{"compound": "In on Hf's site near the interface of amorphous HfO2 on amorphous In2O3", "system": "2.2 Å into the amorphous HfO2 from interface 1, at a site bonded to 6 O", "method": "HSE", "remark": "one site in one model; shallow levels aren't counted", "energetically favored charge state with the Fermi level at the top of the valence band of amorphous In2O3 [e]": 1, "q at EF = E_CBM of amorphous In2O3 [e]": -1}